crystal & case & theory & remark & result \\
\hline
SiOCH model surface of methylated a-SiO2 (2.8 Si-CH3/nm², 1.4 OH/nm²) & reaction AcOH → OAc* + H* (by O-H scission, opening one of the surface's Si-O bonds; AcOH = acetic acid), in-plane cell area 1.45 nm² & optB88-vdW//r²SCAN+rVV10 & r2SCAN+rVV10 missed its lab check on barriers; a lower, reacted state exists; one patch of a glass that a learned potential made; the slab may have a lower form & activation barrier from the adsorbed state 1.66 eV \\
clean Si(001)-2×1 & reaction GeH3SiH3(g) → GeH3* + SiH3* (dissociative adsorption; the two halves go to opposite ends of two neighbouring dimers) at whichever two nearby dimer atoms give the lowest path (bare Si and bare Si), 2.36 nm² cell & r²SCAN+rVV10 & this method missed its lab check on barriers; other bonds change too & activation energy from the adsorbed state 0.47 eV; E_TS relative to separated reactants -0.25 eV; activation energy of the reverse reaction 3.21 eV; energetic span δE, max(E_j − E_i) with state j after state i 0.47 eV \\